Calculated properties

[DD-PBE0 on HSE06 geometries] ZB GaAs, cobalt interstitial (Coᵢ), charge +1, spin 1, about Td symmetry, nucleus: As with 4 Ga at 2.41 to 2.46 Å, 4.98 Å from the atom with the most spin, mean of 4 alike (remark: the isotropic part lacks core polarization): ⁷⁵As isotropic hyperfine coupling constant a_iso = -2.22 MHz, ⁷⁵As anisotropic HFCC (A∥ − A_iso)/2 = 0.00 MHz